DFT results

Within hybrid DFT (HSE06), an yttrium–zirconium defect pair (Y_{La}–Zr_{La}) in A-lanthanum(III) oxide (charge 0, spin 1/2, about Cs symmetry, nucleus: La with 7 O at 2.38 to 2.68 Å, 4.0 Å from the atom with the most spin, mean of 2 alike) (remark: this charge is never the stable one; the isotropic part lacks core polarization) is found to have a smallest-magnitude principal value of the ¹³⁹La hyperfine tensor of 15.7 MHz, a principal ¹³⁹La hyperfine coupling of second-largest magnitude of 16.5 MHz and a largest-magnitude principal value of the HFC tensor A(¹³⁹La) of 17.4 MHz.